Simulation summary

r2SCAN run on GeSiS3 in P21/c finished: cell volume per atom = 24.6 Å3/atom